Crystal, Method, Distance to the nearest Au atom (at its lowest site) [Å], Height above the clean surface's outermost atom (at its lowest site) [Å], Bader charge (at its lowest site) [e], Magnitude of its Hirshfeld spin moment (at its lowest site) [μB], Energy in the hcp hollow less that in the fcc hollow [eV]
a single Al adatom on Au(111), r2SCAN+rVV10, 2.47, 1.73, 1.32, 0.00, 0.018